When Ag7In3 (space group C2/m) is calculated with HSE06 hybrid DFT, the formation enthalpy is -0.1 eV per atom.

We ran HSE06 hybrid DFT on V9Ir (space group C2/m) (remark: doubtful: it includes the strain energy of another functional's geometry) and found that its formation enthalpy is -0.3 eV per atom.

We ran PBEsol+D3(BJ) on Bi4STe5 (space group Cm, no. 8) (remark: doubtful: it includes the strain energy of another functional's geometry) and found that its formation enthalpy is -0.2 eV per atom.

When RuCo2Cu (space group I-4m2, no. 119) is calculated with rMS-RPBEl (remark: doubtful: it includes the strain energy of another functional's geometry), the formation enthalpy is 0.2 eV per atom.

When a 2D sheet of Sn3PtS8 (space group R-3m, no. 166) (1 layer) is calculated with TM (remark: doubtful: it includes the strain energy of another functional's geometry), the formation enthalpy is -0.5 eV per atom.

We ran HSE06 hybrid DFT on Sc3Ru2PdIn3 (space group P-62m, no. 189) (remark: doubtful: it includes the strain energy of another functional's geometry) and found that its formation enthalpy is -0.6 eV per atom.

We ran DFT (PBEsol) on Li4SnPbI8 (space group P-1) and found that its formation enthalpy is -1.1 eV per atom.

We ran PET-OMat-S (machine-learned potential) on MgLa3Al2 (space group P-3m1) and found that its formation enthalpy is -0.3 eV per atom.

When CsRb4I5 (space group R-3m) is calculated with PET-OMat-S (machine-learned potential), the formation enthalpy is -1.6 eV per atom.

We ran MACE-MPA-0+D3(BJ) (machine-learned potential) on Cd2ZnHgSe2Te2 (space group Cm) and found that its formation enthalpy is -0.4 eV per atom.

We ran DFT-LDA on SrRuP2O8 (space group C2/m, no. 12) and found that its formation enthalpy is -2.5 eV per atom.

We ran r2SCAN meta-GGA on B3PAsSb (space group Cm, no. 8) and found that its formation enthalpy is 0.0 eV per atom.

We ran DFT-LDA on MgCd4S3Te2 (space group I-4m2, no. 119) (remark: doubtful: it includes the strain energy of another functional's geometry) and found that its formation enthalpy is -0.6 eV per atom.

We ran r²SCAN+SOC on MgTi2Pt2 (space group P4/mbm, no. 127) and found that its formation enthalpy is -0.8 eV per atom.

We ran r2SCAN meta-GGA on Ag2Pd4Al (space group P1) and found that its formation enthalpy is -0.3 eV per atom.

When AgBiSTe (space group P4/nmm, no. 129) is calculated with r2SCAN meta-GGA, the formation enthalpy is -0.2 eV per atom.